Simulation summary

TiV2Mo(110) [F-43m, cubic] (4.3 Å thick layer) was studied in LDA (remark: doubtful: it includes the strain energy of another functional's geometry), where its surface formation energy equals 2.60 J m⁻².
The (001) surface of TiNbSb [P4/nmm] (17.6 Å film) was studied in optB86b-vdW (remark: doubtful: it includes the strain energy of another functional's geometry), where its surface formation energy equals 2.96 J m⁻².